Computed values

When the reaction OH(surface) + HCl(g) → Cl(surface) + H2O(g) on hydroxyl-terminated monoclinic-phase HfO2(-111) carrying 2.3 singly coordinated and 2.3 bridging OH groups per nm², after 4.6 OH groups per nm² were each replaced by one Cl (1.31 nm² cell) is calculated with RPBE//r2SCAN+rVV10 (remark: not checked against measurements), the avg. reaction energy, zero to current coverage is -0.16 eV and the average ΔE of reaction over the coverage range from 3.1 per nm² to the present coverage is 0.06 eV.

We ran r2SCAN+rVV10 on a single nickel adatom on the clean (001) face of tetragonal W2N isostructural with β-Mo2N (remark: this method missed its lab check on metal adatoms; the adatom is metastable, as it's lower once it enters or rearranges the surface; the slab's magnetism may be an artefact; the surface is metastable, as it has a lower form) and found that its Eb of the adatom relative to the free atom (negative = bound) is -4.498 eV.

When the Mg_Si defect in the topmost plane of the Si-terminated (10-12) surface of NbSi2 is calculated with RPBE on rescaled rev-vdW-DF2 geometries (remark: the same calculation in rev-vdW-DF2 missed its lab check on pure metals), the energy to replace one silicon atom with magnesium using the elemental solids as reservoirs is 1.08 eV and the E_seg (vs. equivalent site 4.1 Å deep, negative when this site is preferred) is -0.54 eV.

When an isolated pair of neutral Mn and Rb atoms (lowest electronic state found, relative to the separate atoms) is calculated with scalar-relativistic LDA (remark: not checked against measurements), the pair interaction energy at an interatomic distance of 2 Å is 1.694 eV, the pair interaction energy at an interatomic distance of 2.2 Å is 0.742 eV, the pair interaction energy at an interatomic distance of 2.4 Å is 0.203 eV, the pair interaction energy at an interatomic distance of 2.6 Å is -0.121 eV, the pair interaction energy at an interatomic distance of 2.8 Å is -0.295 eV and the pair interaction energy at an interatomic distance of 3 Å is -0.461 eV.

We ran ωB97X-D3(BJ) on the TS for the gas-phase reaction of SiCl(CH3)3 with cyclo[OSiH2OSiH2OSiH2OSiH2] to give Si(CH3)3(OSiH2OSiH2OSiH2OSiH2Cl) (singlet path; second reactant: a molecular model of a siloxane ring of four Si; surface modeled: silica) and found that its r(Si–Cl) for the bond being formed is 3.00 Å and its forming-bond Si-Cl Mayer BO is 0.14.

When a C atom (bonded to H, N and C) of intact adsorbed pyridine on clean NiSi(010) (Pnma setting, b the shortest axis) (coverage 0.89 per nm²) is calculated with r2SCAN+rVV10 (remark: the thin slab distorts; the surface is metastable, as it has a lower form), the d(C–H) is 1.09 Å, the d(C–N) is 1.34 Å, the C–C bond length is 1.40 Å and the z coordinate relative to the highest non-hydrogen atom of the slab without adsorbate is 1.9 Å.

When O on Ge's site in diamond-cubic Ge in Fd-3m (at the measured lattice, charge 0) is calculated with DFT-r2SCAN (remark: such values missed their lab check; one k-point can split like atoms by about 0.3 eV), the mean initial-state Ge 2p binding energy shift of 2 atoms at 1.9 Å from the defect centre, relative to the pristine crystal is 0.41 eV, the mean initial-state Ge 2p binding energy shift of 2 atoms at 2.9 Å from the defect centre, relative to the pristine crystal is 0.21 eV, the mean initial-state Ge 2p binding energy shift of 4 atoms at 3.4 Å from the defect centre, relative to the pristine crystal is -0.11 eV, the initial-state ΔEB(Ge 2p) w.r.t. perfect crystal (avg. of 2 atoms at r = 3.9 Å from defect center, lower-valued of 2 site types at this r) is -0.08 eV, the average initial-state Ge 2p core-level shift (CLS, binding-energy scale) from pristine bulk for 4 atoms in the shell 3.9 Å from the defect center, higher in value of the shell's 2 environments is 0.15 eV and the initial-state Ge 2p core-level shift ΔEB with respect to the perfect crystal for the atom at 4.4 Å from the defect centre is -0.02 eV.

We ran PBE0-D3(BJ)//ωB97X-D3(BJ) on the polar dissociation of an isolated TaFCl molecule to TaF⁺ and Cl⁻ by electron impact (remark: not checked against measurements; a ground state's spin is unsure) and found that its 0 K thermochemical threshold energy is 9.10 eV.

When the reaction SiCl4 → SiCl3* + Cl* (dissociative adsorption) on clean Ru(0001) (1.01 nm² cell) is calculated with RPBE//r2SCAN+rVV10 (remark: not checked against measurements), the adsorption energy before reaction, E(adsorbed) − E(separated) is 0.81 eV and the product energy referenced to the separated reactants, at the energetically preferred site found is -1.35 eV.

When the band of the antisymmetric deformation of NH3 bonded to Al (mixed with the scissor of NH2 bonded to Al; 7 modes per cell) on AlN(0001) with NH3 on one quarter of the topmost Al atoms and NH2 on all the others (1.0 nm² cell) is calculated with DFT-PBEsol (remark: the slab has an unscreened polarization field), the intensity-weighted band centre (harmonic) is 1580 cm-1.

We ran DFT-r2SCAN on glide on (10-10) with slip vector 1/3[-12-10] in Hf (hafnium) in #194 (under 2% tensile biaxial strain in the plane) (remark: not checked against measurements) and found that its unstable stacking fault energy γ_usf with in-plane relaxation also allowed is 465 mJ/m² and its normalized displacement at the GSFE curve maximum, with sideways relaxation also allowed is 0.61.

When the ionizing electron–IrCl(OH) collision in the gas phase that yields the IrCl cation, a neutral OH fragment and 2 free electrons is calculated with B2GP-PLYP-D3(BJ)//ωB97X-D3(BJ) (remark: not checked against measurements), the 0 K thermochemical threshold energy is 12.89 eV.